Task: estimate the r²SCAN+rVV10 result for the reaction [C4H9S]* + TaCl5 → Cl* + [C4H9S]TaCl4* at a full inhibitor layer of butanethiol (bound by BuSH → C4H9S* + ½ H2; 5.9 per nm²), less one molecule per cell, on clean (110) facet of Mo (1.54 nm² cell).
Answer: Bader partial charge on the reacting Mo atom in the transition-state structure 0.15 e, Bader partial charge on the reacting S atom in the transition-state structure -0.64 e, Bader partial charge on the reacting Ta atom in the transition-state structure 1.80 e and Bader partial charge on the reacting Cl atom in the transition-state structure -0.64 e